Zr(NMe2)4 adsorbed on Si(111), with one CH3 on each top Si atom, adsorbed without dissociation, 0.87/nm² by r²SCAN+rVV10 -> minimum non-bonding H···H separation, adsorbate to surface 2.32 Å, largest-magnitude change in Zr-N bond length on adsorption (signed) 0.014 Å